{"formula": "Ga11Al", "sg": "No. 8", "xc": "HSE", "remark": "doubtful: the cell and its end members may not have kept one structure", "mixing energy relative to Ga and Al in the R-3m structure [meV/atom]": -0.744}